Calculated properties

Compound; Space group; Case; Method; Remark; Principal ¹³C hyperfine coupling constant of smallest magnitude [MHz]; ¹³C hyperfine tensor eigenvalue with the second-largest absolute value [MHz]; Largest-magnitude principal value of the ¹³C hyperfine tensor [MHz]; Core spin-polarisation contribution to the ¹³C Fermi contact term [MHz]
4H-SiC; P63mc; B on C's site next to interstitial H, 4H polytype, charge -1, spin 1/2, on the quasi-cubic site of C, about Cs symmetry, nucleus: C with 4 Si at 1.87 to 1.88 Å, 3.45 Å from the atom with the most spin; HSE06 hybrid DFT; this charge is never the stable one; 43.0; 43.1; 48.2; -0.89
beta-Si₃N₄; -; point defect Cᵢ, charge 0, spin 1, about Cs symmetry, nucleus: C with 1 N at 1.40 Å and 3 Si at 1.86 Å, part of the defect, 1.4 Å from the atom with the most spin; HSE06 hybrid DFT; -; -19.3; -19.6; -21.0; -2.97
alpha-quartz SiO₂; -; C_O–Ge_Si center, charge -1, spin 1/2, about C1 symmetry, nucleus: C with 1 Si at 1.76 Å and 1 Ge at 1.82 Å, part of the defect and with the most spin; HSE06 hybrid DFT; -; -8.05; -9.18; 189; -74.3
cubic diamond (C); -; B_C–V_C center, charge 0, spin 1/2, about Cs symmetry, nucleus: C with 3 C at 1.49 to 1.51 Å, with the most spin, mean of 2 alike; HSE06 hybrid DFT; may be spin-contaminated; 132; 132; 294; -61.7